(22-1) Cd2CaTe3 surface (Cc) by r²SCAN+rVV10 -> E_surf 0.42 J/m2
(101) SnMgCu2S4 surface (I-4) by r²SCAN+rVV10 (remark: may be polar) -> E_surf 0.73 J/m2